Calculated properties

compound & symmetry & case & method & remark & substitutional energy [eV] \\
\hline
Hf2Se3Te & P3m1 & As dopant on a Se site (site 2 of 3), 1 out of 12 & PET-OMat-S (machine-learned potential) & doubtful: it includes the strain energy of another functional's geometry & 1.96 \\